The reaction C2H5* → H* + C2H4(g) (β-hydride elimination; the group's β H atom goes to a surface Ga atom that is two bonds from its site) at two bonded surface atoms (Ga-C2H5 and N-H) on otherwise adsorbate-free GaN(10-10) surface (surface cell area 1.32 nm²) was studied in transition-state theory on HSE06-D3(BJ)//r2SCAN+rVV10 (remark: not checked against measurements; the products lie above the transition state), where its lg(k/s⁻¹) at 700 °C equals 5.1, its lg(k/s⁻¹) at 900 °C equals 6.5 and its lg(k/s⁻¹) at 1100 °C equals 7.5. A Zn atom (bonded to 5 O; 2.29 Å from the defect) at interstitial H (charge -1; as a hydroxyl; nearest metals Zn at 2.3 Å, Ga at 2.4 Å, In at 2.6 Å, In at 2.6 Å and In at 2.9 Å) in non-crystalline In–Ga–Zn oxide with [In]:[Ga]:[Zn] = 10:1:1 was studied in r2SCAN (remark: such values missed their lab check; a learned potential made the glass; it may ionize in a larger cell; metals trap two of the electrons, and in HSE06 such forms are almost never as stable as charge +1; includes a lasting rearrangement of the glass), where its nuclear quadrupole coupling constant C_Q of ⁶⁷Zn equals -28.4 MHz and its EFG asymmetry parameter η equals 0.56. Within harmonic transition-state theory on optB88-vdW//rev-vdW-DF2, *CH₃O → *CH₃ + *O on the Al/Co-terminated CoAl(110) facet (remark: the same calculation in rev-vdW-DF2 missed its lab check on barriers) is found to have a 200 °C forward rate constant, log10(k/s⁻¹) of -1.5, a 300 °C forward rate constant, log10(k/s⁻¹) of 1.1, a 400 °C forward rate constant, log10(k/s⁻¹) of 2.9 and a log10 of the reverse rate constant in s⁻¹ at 300 °C, per site at unit coverages of -5.1. CH₃CCH adsorbed on the Ir (111) facet was studied in detailed balance with unit sticking on optB88-vdW//rev-vdW-DF2 (remark: the same calculation in rev-vdW-DF2 missed its lab check on binding energies), where its log10 k_des (s⁻¹) at 200 °C equals -12.6, its log10 k_des (s⁻¹) at 300 °C equals -7.4 and its log10 k_des (s⁻¹) at 400 °C equals -3.7. Within ωB97M-V/C-PCM//B3LYP-D4, water attack that cleaves the Hf–N bond of the oxidized hafnium nitride surface model Hf(OH)₃-NHHf(OH)₃ in an aqueous medium (hydrolyzed in pure water, 3 more waters included explicitly) (remark: this method missed its lab check; the metal has fewer neighbors than in many solids, so may react far more easily than its film; the metal may hold too few waters; ωB97M-V's barriers on metals are below measured ones; forms with a further bridge, which can be much lower, were left out) is found to have a Δ‡G at 25 °C (greatest increase from the reactants or any preceding local minimum) of 46.0 kJ/mol and a log10 k (Eyring, per bond, k in s⁻¹, 25 °C, pure water) of 4.7. The reaction O-H* + MoCl5 → O-MoCl4* + HCl on OH-terminated 4H-SiC(0001) (one OH per surface Si atom) (0.98 nm² surface unit cell) was studied in HSE06-D3(BJ)//r2SCAN+rVV10 with a ωB97M-V cluster correction (remark: r2SCAN+rVV10 missed its lab check on barriers; a higher saddle may lie on the way; on the hexagonally stacked one of this polytype's two terraces), where its energy of the transition state with respect to the separated reactants equals 0.15 eV. Within r2SCAN + Landauer transport, 15 atomic planes of Ta-terminated cubic (rock-salt) TaN(111) sandwiched between two fcc Cu(111) electrodes (films in order from the bottom, supercell of 13/9/13 surface cells, strained ≤ 1.5% to match, close-packed rows of each film at 14° then 14° to those of the film below, lower and upper leads as twin variants) (remark: this method missed its lab check on sharp joins of pure metals; an idealized interface) is found to have a specific resistance of 3.94 fΩ m², a 1 − T̄ (T̄ = mean electron transmission probability) of 81.4 % and a conductance per area from the Landauer formula of 0.2068 ×10¹⁵ S/m². Within RPBE on r2SCAN geometries, a neutral aluminum vacancy (V_Al) in AlTi₂C (No. 194) (remark: not checked against measurements) is found to have an E_form vs. elemental bulk Al of 2.76 eV. Within LAK on r2SCAN geometries, a Zn atom (neighbours O at 1.93, 1.95, 1.97 and 2.07 Å; nearest metal Zn at 2.77 Å; 2.82 Å from the defect) at an O vacancy (charge +1; the missing O was bonded to 1 Ga and 2 Zn; nearest metals Zn at 1.7 Å, Zn at 1.8 Å, Ga at 2.5 Å, Zn at 2.7 Å and Zn at 2.8 Å) in amorphous gallium zinc oxide with an atomic Ga:Zn ratio of 1:5 (remark: not checked against measurements; a learned potential made the glass; the isotropic part lacks core polarization; this form is never the stable one in HSE06) is found to have an isotropic part of the ⁶⁷Zn hyperfine interaction of -15.7 MHz, a smallest-magnitude principal value of the ⁶⁷Zn hyperfine tensor of -13.4 MHz, a ⁶⁷Zn hyperfine tensor eigenvalue of second-largest magnitude of -15.8 MHz and a ⁶⁷Zn hyperfine coupling A_zz (largest-magnitude principal value) of -18.0 MHz. Within r2SCAN, AlN:Sc (50 cat%), layered hexagonal structure with the layers fixed flat (wz (0001) in-plane lattice, ε_∥ = -3%, 1 SQS, Al₂₄Sc₂₄N₄₈) (remark: not checked against measurements) is found to have an a-axis lattice parameter of 3.275 Å and a c-axis length of 4.608 Å. SnPt₂Sc (No. 225) (after r2SCAN structural relaxation) was studied in PBEsol (remark: the lattice has imaginary phonons at 295 K in one or more functionals), where its areal ballistic conductance for transport normal to the (001) plane equals 0.710 ×10¹⁵ S/m², its areal ballistic conductance for transport normal to the (110) plane equals 0.741 ×10¹⁵ S/m² and its areal ballistic conductance for transport normal to the (111) plane equals 0.764 ×10¹⁵ S/m². Within RPBE//rev-vdW-DF2, the Al(CH₃)₂Cl* + TiF₄* → Al(CH₃)₂ClF* + TiF₃* step on the (110) surface of Al₃Ti with Al termination (remark: this method puts whole depositions too far uphill; an adsorbate has partly split) is found to have a Δ_rE for separately adsorbed species of -0.08 eV. WF₆ on the (0001) face of β-Si₃N₄ with surface densities of 6.0 nm⁻² F and 6.0 nm⁻² NH (associative (non-dissociative) adsorption at 0.67 nm⁻²) was studied in rev-vdW-DF2//r2SCAN+rVV10 (remark: not checked against measurements), where its adsorption energy, negative when adsorption is favourable equals -0.26 eV. Within ωB97M-V/SMD//B3LYP-D4, aqueous-phase Si–O bond scission by HF + H₃O⁺ in the SiO₂ model cluster Si(OSiH₃)₂Cl-OSiH₃ (associative mechanism, 3 additional explicit waters, preformed etchant complex at 1 mol/L) (remark: this method missed its lab check) is found to have an electronic energy of the reactant complex relative to the isolated reactants of -30.1 kJ/mol, a relative electronic energy of TS1 (Si–F formation and H transfer, separated reactants set to zero) of -14.8 kJ/mol, a ΔE_elec of the first intermediate (adduct) vs. separated reactants of -28.6 kJ/mol, an electronic energy of the second saddle point (H transfer) relative to the separated-reactant asymptote of -27.5 kJ/mol, an electronic energy of the adduct intermediate IM2 with respect to the separated reactants of -32.0 kJ/mol and an electronic energy of TS3 (Si-O bond cleavage) relative to the separated reactants of -29.2 kJ/mol. Within ωB97M-V//ωB97X-D3(BJ), the gas-phase DI channel e⁻ + HfHF₃ → 2e⁻ + HfHF₂⁺ + F (remark: not checked against measurements) is found to have a thermodynamic threshold energy at 0 K of 14.79 eV. Within r2SCAN-D4//ωB97X-D3(BJ), the dissociative attachment process e + HfF₄ → F⁻ + HfF₃ in the gas phase (remark: not checked against measurements) is found to have a thermodynamic threshold energy at 0 K of 3.62 eV.